crystal; space group; case; method; remark; result
monoclinic KMg₂(BF₄)F₄; #11; -; r2SCAN meta-GGA; -; "rigidity modulus 20 GPa; elastic modulus 51 GPa"
ZnSc2GeS6; P21/c; -; r2SCAN meta-GGA; -; "calculated density 3.03 g cm⁻³; energy above the convex hull of competing phases 38 meV atom⁻¹; E_coh 4.49 eV/atom"
Ba7SrPb6Ti2O24; R32; gap: HSE06, wavelength: 589, thickness: 500; r2SCAN with independent particles and HSE06's gap, at long wavelengths; -; "static refractive index in the independent-particle approximation 2.30; independent-particle birefringence Δn in the long-wavelength limit 0.020"
monoclinic CrTi₂₃O₄₈; #8; -; r2SCAN+U; -; "rigidity modulus 66 GPa; elastic modulus 178 GPa"
triclinic Sr₈Ca₇PdO₁₆; #2; -; r2SCAN0; -; "calculated density 4.56 g cm⁻³; energy above the convex hull of competing phases 102 meV atom⁻¹"
rhombohedral Hf₄ZnPb₂C₂; #160; -; r2SCAN meta-GGA; -; magnetization M 0.00 Bohr magnetons per atom
monoclinic La₂CoHfO₆; #14; -; HSE06, on the structure from r2SCAN+U, of the electrons alone, at long wavelengths; -; "refractive index n 2.089; birefringence 0.033"
tetragonal TlInSb₂; #122; -; r2SCAN+rVV10; -; "rigidity modulus 20 GPa; elastic modulus 51 GPa"
monoclinic Ac₂MgHfTe₆(120) surface; #14; -; r2SCAN+rVV10; -; γ_surf 0.60 J/m2
tetragonal Ti₂Fe₄GeSi(001) surface; #123; without spin polarization; GGA-PBEsol; may be polar; γ_surf 3.16 J/m2
monoclinic Ti₄NbOs(21-1) surface; #12; -; r2SCAN meta-GGA; -; electron work function 3.58 eV
brannerite-type MgV₂O₆; #12; -; r2SCAN+rVV10; -; "rigidity modulus 52 GPa; elastic modulus 132 GPa"